Calculations on an In atom (bonded to 6 O; 3.88 Å from the defect) at interstitial H (charge +1; as a hydroxyl; nearest metals Ga at 2.5 Å, In at 2.7 Å, In at 2.8 Å, Ga at 3.1 Å and In at 3.1 Å) in amorphous InGaZnO4 with r2SCAN (remark: not checked against measurements; a learned potential made the glass; without the cell's charged background, about 0.2 eV higher per unit of positive charge; with the core hole its sign may differ) yield an initial-state In 1s binding-energy shift (relative to its element's mean in the defect-free film) of -0.14 eV and an initial-state In 1s binding-energy shift (relative to the same atom without the defect) of -0.01 eV.